Zr₃RuRh₂Ga₃ intermetallic (P6̄2m) by r²SCAN → interband contribution to ε2 at 3 eV 22, interband contribution to ε2 at 5 eV 14
Fe2MnGa (Immm) by r²SCAN → volume-normalized absorption cross section of a small nanosphere in water (400–700 nm) 19 μm²/μm³, volume-normalized absorption cross section of a small nanosphere in water (700–1350 nm) 6.1 μm²/μm³
Zr2MnFe (Fm-3m) by r²SCAN → magnetic moment on the zirconium atom -0.59 μ_B, magnetic moment on the manganese atom 3.55 μ_B, magnetic moment on the iron atom 2.39 μ_B
Zr₆NiIr₅ intermetallic (Immm) by r²SCAN → real part of the dielectric function at 633 nm -1.9, ε2 at 633 nm 13
CeUVO₆ (cerium uranium vanadium oxide) (P3̄1c) by r2SCAN+U → calculated Eg^dir 0.11 eV, calculated SOC-corrected band gap 0.07 eV
Bi₃AuO₇ (bismuth gold oxide) (C222₁) by r²SCAN → ħω_p 0.56 eV, root mean square (RMS) electron velocity on the Fermi surface 1.15 ×10⁵ m/s, ρ0 × λ 247 ×10⁻¹⁶ Ω m², ωp,min 0.49 eV, largest intraband plasma frequency 0.64 eV, ρλ product along the best axis 191 ×10⁻¹⁶ Ω m²
Mg₂Pd₃Cu intermetallic (P3̄m1) by r²SCAN (remark: elastically unstable) → elastic stiffness constant C11 195 GPa, elastic stiffness constant C12 105 GPa, elastic stiffness constant C13 73.0 GPa, elastic stiffness constant C33 227 GPa, elastic stiffness constant C44 23.3 GPa, elastic stiffness constant C14 -36.4 GPa
Sc₃SiN (Pm3̄m) by r²SCAN → ħω_p 4.09 eV, root mean square (RMS) electron velocity on the Fermi surface 4.40 ×10⁵ m/s, ρ0 × λ 13.0 ×10⁻¹⁶ Ω m²
Fe₂SnI₈ (iron tin iodide) (C2/m) by r2SCAN+U+rVV10 → formation energy relative to the convex hull 116 meV per atom, volumetric mass density 4.59 g/cm^3, formation enthalpy with spin-orbit coupling -0.292 eV/atom
CrGeAsO (Pmc21) by r²SCAN → electronic density of states at the Fermi level N(EF) 0.34 per eV per atom
CsK(OH)I (P21/m) by r2SCAN+rVV10 → calculated Eg^dir 3.96 eV, calculated SOC-corrected band gap 3.86 eV
Sc₄PtCu₂Zn intermetallic (R3̄m) by r²SCAN → color coordinate L* 71, colour parameter a* 2, yellowness (b*) 11, CIELAB chroma C* 11
Ca₂Mg intermetallic (Cmcm) by r²SCAN → E_f -0.02 eV/atom
ordered MgTa₀.₇₅Nb₀.₂₅N₂ (R3̄m) by HSE06 → calculated VBM–CBM gap 0.00 eV
FeCo₂Zn intermetallic (P4/mmm) by r²SCAN → total magnetic moment per atom 1.54 μB/atom
TaMnIrAl intermetallic (F4̄3m) by r2SCAN shifted to the HSE06 gap → 589 nm absorption coefficient due to k-conserving transitions 7.8 per μm, ideal solar conversion efficiency of a 0.5 micron thick PV cell without phonon-assisted absorption 12.1 %